r2SCAN meta-GGA gives Hf6GeSb2 (P-62m) a bare plasma frequency ωpl of 1.79 eV, a vF,rms of 3.02 ×10⁵ m/s, an electrical resistivity times electron MFP of 49.6 ×10⁻¹⁶ Ω m², a ħω_p,min of 1.75 eV, a largest intraband plasma frequency of 1.88 eV and a resistivity–mean free path product along the best axis of 47.7 ×10⁻¹⁶ Ω m².
r2SCAN meta-GGA gives Sc12Cr5C15 (P-62m) a bare plasma frequency ωpl of 1.65 eV, a vF,rms of 2.35 ×10⁵ m/s, an electrical resistivity times electron MFP of 44.3 ×10⁻¹⁶ Ω m², a ħω_p,min of 1.23 eV, a largest intraband plasma frequency of 2.28 eV and a resistivity–mean free path product along the best axis of 22.9 ×10⁻¹⁶ Ω m².
r2SCAN meta-GGA predicts that rock-salt scandium monoselenide has a bare plasma frequency ωpl of 6.03 eV, a vF,rms of 6.86 ×10⁵ m/s and an electrical resistivity times electron MFP of 9.55 ×10⁻¹⁶ Ω m².
r2SCAN+rVV10 predicts that Y4GaSbTe2 (P2/m) has a bare plasma frequency ωpl of 2.11 eV, a vF,rms of 4.40 ×10⁵ m/s, an electrical resistivity times electron MFP of 52.8 ×10⁻¹⁶ Ω m², a ħω_p,min of 1.95 eV, a largest intraband plasma frequency of 2.27 eV and a resistivity–mean free path product along the best axis of 43.8 ×10⁻¹⁶ Ω m².